DFT results

Task: estimate the r2SCAN meta-GGA result for Cr8O21 (P-1).
Answer: volume 13.9 Å³ per atom

Task: estimate the r2SCAN+rVV10 result for Na3SmBr6 (sodium samarium bromide) (R3).
Answer: bulk modulus 21 GPa